DFT results

## clean Ir(111), surface Ir atom (bonded to 9 Ir, and to N of the adsorbate; 0.1 Å above the adsorbate-free surface's top heavy atom) beside intact adsorbed N2O, coverage 0.98 per nm²
r2SCAN ΔSCF on r2SCAN+rVV10 geometries results
remark: at best metastable, as a reacted form is lower
BE(Ir 4f7/2) relative to the Fermi edge with single-line experimental calibration: 60.76 eV
XPS chemical shift of Ir 4f7/2 from the substrate component: -0.05 eV
initial-state part of BE(Ir 4f7/2) − BE(substrate Ir 4f7/2): -0.11 eV
final-state (screening) contribution to the Ir 4f7/2 binding energy shift from the substrate line: 0.06 eV